Ag4AuSnSb2 (P-4m2); PET-MAD-S 1.6 (machine-learned potential); cell volume per atom: 20.7 A^3/atom
Hf3Zr2WN6 (P3m1); rSCAN; density of states N(E) averaged over approximately EF ± 0.4 eV: 0.350 states/eV per atom
CH6F6N3As (R-3m); PET-OMat-S+D3(BJ) (machine-learned potential); cell volume per atom: 9.9 A^3/atom
Nb3Mo3PbGe (R3), +2% uniaxial strain parallel to [0001]; HSE; density of states N(E) averaged over approximately EF ± 0.2 eV: 0.327 states/eV per atom; elastic strain energy: 4.708 meV per atom; uniaxial stress (tension positive): 4.492 GPa